DFT results

monoclinic B2Al2NAsP2 in C2
functional: SCAN
remark: doubtful: it includes the strain energy of another functional's geometry
energy of mixing from B2Al2NP3 and B2Al2NAs3 in the C2 structure: -17.93 meV/atom